Computed values

r2SCAN predicts that Ce<sub>2</sub>CoRu (Pmmn) has a mean Bader basin volume (Ce) of 21.3 Å³, a mean Bader basin volume (Co) of 17.8 Å³ and a mean Bader basin volume (Ru) of 23.2 Å³.
r2SCAN+rVV10 predicts that C<sub>10</sub>H<sub>9</sub>ClN<sub>4</sub>S (P-1) has a mean Bader basin volume (C) of 9.7 Å³, a mean Bader basin volume (H) of 6.4 Å³, a mean Bader basin volume (N) of 13.4 Å³, a mean Bader basin volume (S) of 31.9 Å³ and a mean Bader basin volume (Cl) of 28.4 Å³.
r2SCAN+rVV10 predicts that Na<sub>6</sub>Sn<sub>2</sub>Se<sub>7</sub> (C2/c) has a mean Bader basin volume (Na) of 10.6 Å³, a mean Bader basin volume (Sn) of 20.6 Å³ and a mean Bader basin volume (Se) of 43.6 Å³.
r2SCAN+rVV10 predicts that C9H16B9CoP2 (P-1) has a mean Bader basin volume (Co) of 9.2 Å³, a mean Bader basin volume (B) of 6.4 Å³, a mean Bader basin volume (C) of 10.6 Å³, a mean Bader basin volume (P) of 22.8 Å³ and a mean Bader basin volume (H) of 9.1 Å³.
r2SCAN gives TaNi3Zn2 (P4/mmm) a mean Bader basin volume (Ta) of 14.1 Å³, a mean Bader basin volume (Ni) of 12.6 Å³ and a mean Bader basin volume (Zn) of 11.2 Å³.
r2SCAN gives CaLaCu<sub>2</sub> (P2<sub>1</sub>/m) a mean Bader basin volume (Ca) of 16.1 Å³, a mean Bader basin volume (La) of 27.3 Å³ and a mean Bader basin volume (Cu) of 27.2 Å³.
r2SCAN predicts that Ba4Sr2Ca5 (Pbam) has a mean Bader basin volume (Ba) of 48.1 Å³, a mean Bader basin volume (Sr) of 45.4 Å³ and a mean Bader basin volume (Ca) of 61.7 Å³.
r2SCAN+rVV10 predicts that CsHBrF (Pm) has a mean Bader basin volume (Cs) of 37.1 Å³, a mean Bader basin volume (H) of 1.6 Å³, a mean Bader basin volume (Br) of 41.9 Å³ and a mean Bader basin volume (F) of 17.3 Å³.
r2SCAN predicts that KC<sub>3</sub>O<sub>5</sub>N<sub>4</sub>H (P-1) has a mean Bader basin volume (K) of 19.9 Å³, a mean Bader basin volume (C) of 7.0 Å³, a mean Bader basin volume (O) of 15.4 Å³, a mean Bader basin volume (N) of 11.4 Å³ and a mean Bader basin volume (H) of 5.9 Å³.
r2SCAN predicts that Ti<sub>9</sub>In<sub>2</sub>Ga (P4/mmm) has a mean Bader basin volume (Ti) of 15.1 Å³, a mean Bader basin volume (In) of 28.2 Å³ and a mean Bader basin volume (Ga) of 24.5 Å³.
r2SCAN predicts that Li<sub>2</sub>PtAu<sub>5</sub> (I4/mmm) has a mean Bader basin volume (Li) of 3.3 Å³, a mean Bader basin volume (Pt) of 20.6 Å³ and a mean Bader basin volume (Au) of 20.0 Å³.
r2SCAN+rVV10 predicts that C20H40CoN4O12 (P-1) has a mean Bader basin volume (N) of 11.6 Å³, a mean Bader basin volume (H) of 5.4 Å³, a mean Bader basin volume (Co) of 9.1 Å³, a mean Bader basin volume (C) of 8.8 Å³ and a mean Bader basin volume (O) of 17.1 Å³.